Calculated properties

monoclinic ZrO2 (P21/c), Ba on Zr's site, charge -1, spin 1/2, about C1 symmetry, nucleus: Zr with 7 O at 2.01 to 2.74 Å, 2.74 Å from the atom with the most spin by r²SCAN on HSE06 geometries (remark: this charge is never the stable one; the isotropic part lacks core polarization; in a test radical the isotropic part was over 25% off the all-electron value) -> anisotropic component (A∥ − A_iso)/2 of the ⁹¹Zr hyperfine tensor 0.27 MHz